Simulation summary

DFT-r2SCAN run on a-InGaZnO4 obtained at a quenching rate of 3 K ps⁻¹, Zn atom (bonded to 4 O; 2.61 Å from the defect) at interstitial H (charge +1; as a hydroxyl; nearest metals In at 2.6 Å, Zn at 2.6 Å, In at 2.6 Å, Ga at 2.7 Å and Zn at 2.9 Å) (remark: not checked against measurements; a learned potential made the glass; includes a lasting rearrangement of the glass; without the cell's charged background, about 0.2 eV higher per unit of positive charge; with the core hole its sign may differ) finished: initial-state Zn 1s binding-energy shift (relative to its element's mean in the defect-free film) = -0.09 eV, initial-state Zn 1s binding-energy shift (relative to the same atom without the defect) = -0.02 eV